DFT results

As₂LaNi [P4/nmm, no. 129], (001) in-plane biaxial strain of -1% by HISS+SOC -> calculated band gap 0.0 eV
HfPtS₃Te [P3m1, no. 156], +4.5% [0001] uniaxial strain by r2SCAN+rVV10 -> mean electron effective mass 0.65 m_e
Nb₂ReS₈V [Imm2, no. 44] by r2SCAN+D3(BJ) -> lowest optical phonon at the zone centre (negative if imaginary) -118.2 cm⁻¹
BiIn₃Pb [P2₁/m, no. 11] by HSE06 (remark: doubtful) -> density of states within about 0.2 eV of the Fermi level 0.262 states/eV per atom